Computed values

W2ZrS5Te (P3m1) / optB88-vdW / volume 21 Å³ per atom
Ba2PdNiSb2 (No. 187), (0001) plane strained biaxially by +1.2% / HSE06 hybrid DFT / volume 30 Å³ per atom
ZnIn2SnP4 (No. 42) / DFT (PBEsol) / volume 24 Å³ per atom
InAl3N3Sb (No. 8) / DFT (PBEsol) / volume 16 Å³ per atom
Ni3Pd3InSn (Pm), +2% biaxial strain in the (010) plane / r2SCAN meta-GGA / volume 15 Å³ per atom
ordered Ga1.25Al0.75NP (No. 160) / DFT (PBEsol) / volume 15 Å³ per atom
Fe5Co5PtNi (Imm2), +0.5% biaxial strain in the (001) plane / MACE-MPA-0 (machine-learned potential) / volume 12 Å³ per atom
C7Br5N (No. 7) / r²SCAN+rVV10 / volume 20 Å³ per atom
stannite Cu2CdSnS4, -0.5% axial strain in the [110] direction / HSE06 hybrid DFT / volume 21 Å³ per atom
MnFe2Ni5 (No. 65) / PET-OMat-S (machine-learned potential) / volume 11 Å³ per atom
Nb3IrNi3Si5 (No. 160) / MACE-MPA-0 (machine-learned potential) / volume 15 Å³ per atom
ordered Si0.3Ge0.7 (No. 119), +1.6% axial strain in the [100] direction / DFT (PBEsol) / volume 22 Å³ per atom
Ru2RhNiAl4 (P4mm) / MACE-MPA-0 (machine-learned potential) / volume 13 Å³ per atom
CdH12TeO9 (No. 146) / HSE06 hybrid DFT / volume 10 Å³ per atom
ordered WS0.5Se1.5 (No. 156) / GFN1-xTB (tight binding) / volume 18 Å³ per atom
Nb3TaVN5 (Cm), +2% biaxial strain in the (001) plane / DFT (PBEsol) / volume 11 Å³ per atom
Ni6NAsBi2 (Fm-3m) / MACE-MPA-0 (machine-learned potential) / volume 15 Å³ per atom
Zr3InN (No. 221), -3% axial strain in the [001] direction / r2SCAN meta-GGA / volume 18 Å³ per atom
PbB2O4 (No. 66) / r2SCAN meta-GGA / volume 11 Å³ per atom
Y6IrO12 (R-3), +1.5% uniaxial strain along [0001] / r2SCAN meta-GGA / volume 14 Å³ per atom
Pb2HgS3 (No. 71) / vdW-DF-C09 / volume 24 Å³ per atom
NbZnCd2In3 (No. 12) / MACE-MPA-0 (machine-learned potential) / volume 23 Å³ per atom
CoPt5 (P4/mmm) / MACE-MPA-0 (machine-learned potential) / volume 15 Å³ per atom
ordered ZrRhSb0.75As0.25 (No. 215) / r2SCAN meta-GGA / volume 20 Å³ per atom
MgSc4Al5 (P4/mmm), +3% biaxial strain in the (001) plane / r2SCAN meta-GGA / volume 19 Å³ per atom
InB3PBi3 (No. 25) / r2SCAN meta-GGA / volume 21 Å³ per atom
spinel CoFe2O4 (No. 227) / rigid-ion Morse (force field) / volume 10 Å³ per atom
PtTiMoS6 (No. 156) / rev-vdW-DF2 / volume 18 Å³ per atom
TaCo6Ti5 (No. 65), P = 5 GPa / DFT (PBEsol) / volume 13 Å³ per atom
CdAsP (No. 5) / BEEF-vdW / volume 25 Å³ per atom
LiMgPdPb (F-43m) / AM05 / volume 18 Å³ per atom
LaYAg3Zn (No. 8), (100) plane strained biaxially by +2% / DFT (PBEsol) / volume 22 Å³ per atom